{"compound": "hydrolysis of the Si–O bond of Si(CH₃)₂(OH)-OSiH₃ (a low-k organosilicate cluster model) in aqueous solution", "system": "+3 explicit H2O, pure H2O, associative", "method": "ωB97M-V/C-PCM//B3LYP-D4", "remark": "this method missed its lab check; the change with temperature is unreliable", "decadic logarithm of the Eyring–Polanyi rate per bond in s⁻¹ at 80 °C in neat water": -9.0, "decadic logarithm of the Eyring–Polanyi rate per bond in s⁻¹ at 160 °C in neat water": -6.7}
{"compound": "Si on Zr's site in a stack of orthorhombic Hf0.5Zr0.5O2 between W(001) electrodes with 6.0 more O per nm²", "system": "defect density 7.5×10¹³ cm⁻², site with O coordination number 7 in orthorhombic-phase Hf₀.₅Zr₀.₅O₂, 3.5 Å from the outer plane of the electrode at interface 1", "method": "LAK", "remark": "one site in one model; the defect moves or rebonds away from this site; includes a wider rearrangement of the stack; another form of the defect shifts it differently; only its sign was checked against measurements", "change in electron barrier height, ΔΦB,n (positive = higher EWF) [eV]": -0.32}
{"compound": "reaction Ru(C6H6)(chd)* → Ru(cyclo[CH2CHCHCHCHCH])(C6H6)* + H* on Ru/Si-terminated CsCl-type RuSi(110)", "system": "chd: 1,3-cyclohexadiene", "method": "r2SCAN+rVV10//rev-vdW-DF2", "remark": "this method puts whole depositions too far uphill", "energy of reaction with all species adsorbed separately [eV]": -0.67}
{"compound": "CCCH₂O + O → CCCHO + OH reaction with all species adsorbed on Cu(111)", "method": "harmonic transition-state theory on r2SCAN+rVV10//rev-vdW-DF2", "remark": "the same calculation in rev-vdW-DF2 missed its lab check on barriers", "log₁₀(k1/s⁻¹), forward step, per site with θ = 1 for each adsorbed reactant, T = 200 °C": 4.3, "log₁₀(k1/s⁻¹), forward step, per site with θ = 1 for each adsorbed reactant, T = 300 °C": 5.8, "log₁₀(k1/s⁻¹), forward step, per site with θ = 1 for each adsorbed reactant, T = 400 °C": 6.8, "base-10 logarithm of the per-site reverse rate constant in s⁻¹ at 300 °C and unit coverages": 1.8}
{"compound": "amorphous InGaZnO4", "system": "O atom (bonded to 1 In and 3 Ga; 2.93 Å from the defect) at an O vacancy holding one H (charge -1; as H on metal; the missing O was bonded to 2 In, 1 Ga and 1 Zn; nearest metals Zn at 1.6 Å, Ga at 2.2 Å, In at 2.4 Å, Ga at 3.1 Å and In at 3.3 Å)", "method": "LAK on r2SCAN geometries", "remark": "such values missed their lab check; a learned potential made the glass; metals trap two of the electrons, and in HSE06 such forms are almost never as stable as charge +1; the sign means little, as η is near 1", "¹⁷O QCC (C_Q) [MHz]": 2.94}
{"compound": "the aqueous conversion of [WO(C6H6O7)(OH)2] (distorted octahedral, singlet, ligand bound by 1 alcohol O and 2 carboxyl O, protonated at carboxyl O ×2) to [WO(C6H6O7)(OH)2(H2O)] (octahedral, singlet, ligand bound by 1 alcohol O and 1 carboxyl O, protonated at carboxyl O ×2)", "system": "balanced by liquid water; ligand, in any protonation state: citrate", "method": "PBE0-D3(BJ)/SMD//B3LYP-D4 with no outer waters", "remark": "not checked against measurements", "standard free energy change ΔG° at 25 °C [kJ/mol]": 23.0}
{"compound": "4H-SiC", "system": "Be_C, k-type C site, M = 2 μB (q = +2), M = 3 μB (q = +1), metastable structure at q = +2", "method": "HSE06", "remark": "it has rearranged away from the named sites; one charge is never the lowest (negative U)", "(+/2+) double donor level above the valence band [eV]": 0.89, "(+/2+) double donor level below the conduction band [eV]": 2.25}
{"compound": "hydroxylated anatase TiO₂(001) (4.7 terminal OH nm⁻²)", "system": "reaction O-Ti(NMe2)3* + H2O → O-Ti(NMe2)2(OH)* + HNMe2 (co-reactant's ligand exchange; following O-H* + Ti(NMe2)4 → O-Ti(NMe2)3* + HNMe2; the grafted Ti is bonded to one O of the surface), surface supercell of 1.28 nm²", "method": "rev-vdW-DF2//r2SCAN+rVV10", "remark": "r2SCAN+rVV10 missed its lab check on barriers; a barrierless path may exist; a higher saddle may lie on the way; a lower path may exist", "Ea from the adsorbed state [eV]": 0.83, "transition-state energy relative to the separated reactants [eV]": 0.20, "reverse activation barrier measured from the adsorbed final state [eV]": 0.85}
{"compound": "c-BP", "system": "Cl_P, q = +2, n_def = 1 × 10²⁰ cm⁻³, no scattering by free carriers", "method": "PBEsol (partly with r2SCAN force constants) + T-matrix and Boltzmann transport", "remark": "the same calculation in r2SCAN missed its lab check on dopants that give free carriers; from a small supercell, whose images affect the defect strongly", "defect contribution to the mean phonon scattering rate at 1.5 THz [ns⁻¹]": 0.29, "defect contribution to the mean phonon scattering rate at 2 THz [ns⁻¹]": 1.0, "defect contribution to the mean phonon scattering rate at 3 THz [ns⁻¹]": 8.5, "defect contribution to the mean phonon scattering rate at 4 THz [ns⁻¹]": 160, "defect contribution to the mean phonon scattering rate at 6 THz [ns⁻¹]": 71, "defect contribution to the mean phonon scattering rate at 8 THz [ns⁻¹]": 86}
{"compound": "amorphous HfO₂ with 6.7×10¹⁴ OH/cm²", "system": "reaction O-H* + Hf(MeCp)2Me(OMe) → O-Hf(MeCp)2(OMe)* + CH4 (Hf(MeCp)2Me(OMe) = methoxo(methyl)bis(methylcyclopentadienyl)hafnium) at a full inhibitor layer of aniline (bound by aniline + OH* → C6H6N* + H2O; 4.2 per nm²), less one molecule per cell,, cell footprint 1.19 nm², gas pressure set to 10 Pa", "method": "transition-state theory on optB88-vdW//r2SCAN+rVV10", "remark": "not checked against measurements; a surface atom is drawn up, over an unknown barrier; an unconfirmed saddle; one patch of a glass that a learned potential made; with estimated vibrations", "log10 of the surface reaction rate constant relative to the adsorbed state, k in s⁻¹, T = 250 °C": -11.3}
{"compound": "clean W(110) surface", "system": "reaction Mo(CO)6 → Mo(CO)5* + CO* at a full inhibitor layer of hexafluoroacetylacetone (enol) (bound by Hhfac → C5HO2F6* + ½ H2; 2.0 per nm²), supercell area of 1.48 nm²", "method": "optB88-vdW//r2SCAN+rVV10", "remark": "not checked against measurements; the inhibitors move aside, over an unknown barrier; the top may be a constrained point on the way into the layer", "transition-state energy relative to the separated reactants [eV]": 0.15, "inhibitor-induced shift in transition-state energy (inhibited minus uninhibited surface, each at its best site) [eV]": 4.65}
{"compound": "Ta(CO) adsorbed on Al-terminated Al3Ta(110)", "method": "optB88-vdW//rev-vdW-DF2", "remark": "the same calculation in rev-vdW-DF2 missed its lab check", "formation energy relative to Ta(s), CH₄(g), H₂O(g) and H₂(g) [eV]": 2.59}
{"compound": "an extra Mo atom in amorphous AlN", "system": "charge 0, mean over cells' lowest sites", "method": "DD-PBE0 on r2SCAN geometries", "remark": "not checked against measurements; a learned potential made the glass", "E_sol vs. isolated Mo atom [eV]": -2.04}
{"compound": "amorphous indium gallium zinc oxide with an atomic ratio of In:Ga:Zn = 1:4:1", "system": "O atom (bonded to 3 Ga; 2.96 Å from the defect) at an O vacancy (charge 0; the missing O was bonded to 3 Ga; nearest metals Ga at 1.5 Å, Ga at 1.7 Å, Ga at 2.3 Å, Ga at 3.1 Å and Zn at 3.1 Å)", "method": "r²SCAN", "remark": "such values missed their lab check; a learned potential made the glass", "¹⁷O QCC (C_Q) [MHz]": 4.93, "quadrupolar asymmetry parameter ηQ": 0.76}
{"compound": "Pt₂Si(101) surface", "space_group": "I4/mmm", "system": "outer planes as cut: Si/Pt/Pt/Si at depths of 0.0/0.8/2.5/3.3 Å, axes: 4.0 × 4.0 × 6.0 Å", "method": "r2SCAN+rVV10//rev-vdW-DF2", "remark": "not checked against measurements", "surface energy (at mid-range chemical potentials) [J/m^2]": 2.19}
{"compound": "*CH₃C(CH₂)CH₃ → *CH₃C(CH)CH₃ + *H over Ru(101̄5)", "method": "harmonic transition-state theory on r2SCAN+rVV10//rev-vdW-DF2", "remark": "the same calculation in rev-vdW-DF2 missed its lab check on barriers", "log10 of the forward rate constant in s⁻¹ at 200 °C": 7.7, "log10 of the forward rate constant in s⁻¹ at 300 °C": 8.6, "log10 of the forward rate constant in s⁻¹ at 400 °C": 9.2, "base-10 logarithm of the per-site reverse rate constant in s⁻¹ at 300 °C and unit coverages": 6.3, "log10 of the reaction probability per incident gas molecule at 300 °C": 0.0}